Q: What does HSEsol give for Hg5Se4Te4Zn3 (space group Cm) (ordered P1 structure with 50% unlike-atom pairs) (remark: doubtful: it includes the strain energy of another functional's geometry)?
A: The total energy minus that of the Cm configuration in which 58% of pairs are unlike is 3.717 meV per atom.

Task: estimate the rev-vdW-DF2 result for ordered TaSe0.75S1.25 (space group R3m) (remark: doubtful: it includes the strain energy of another functional's geometry).
Answer: total energy minus that of the Cm configuration in which 58% of pairs are unlike 2.356 meV per atom

Task: estimate the HSE06 result for Li3NaO4Pt (space group P1) (remark: doubtful: it includes the strain energy of another functional's geometry).
Answer: total energy minus that of the Cm configuration in which 58% of pairs are unlike 71.59 meV per atom